First-principles data

GGA-PBEsol run on ZnZrPd2 (space group P63/mmc) finished: bulk modulus B = 159 GPa
MACE-MPA-0 (machine-learned potential) run on CsRbAuBr4 (space group Pmmm) finished: bulk modulus B = 7 GPa
MACE-MPA-0 (machine-learned potential) run on ScLuSi (space group I4/mmm) finished: bulk modulus B = 74 GPa
HSE12 run on ScCuZnAl (space group F-43m) finished: bulk modulus B = 99 GPa